Simulation summary

r2SCAN+rVV10 gives CaAu2Bi2 (space group P2_1/m) a N(EF) of 0.20 per eV per atom. r2SCAN+rVV10 predicts that Ag2AuAsTe4 (space group P2/m) has a N(EF) of 0.24 per eV per atom. r2SCAN predicts that Pt3Cu4Au (space group I4/mmm) has a N(EF) of 0.36 per eV per atom. r2SCAN predicts that Y6SbP3S2 (space group C2/m) has a N(EF) of 0.28 per eV per atom.